Task: estimate the PW91 result for N(O) in α-quartz GeO2 (5.56% N-doped).
Answer: net μ_spin per cell 1 μB and highest spin magnetic moment among all atomic sites 0.576 μB

Task: estimate the HSEsol result for Sb(Ti) in tetragonal PbTiO3 (P4mm) (+2% biaxial strain in the (001) plane, 1/8 doping) (remark: doubtful).
Answer: net μ_spin per cell 1 μB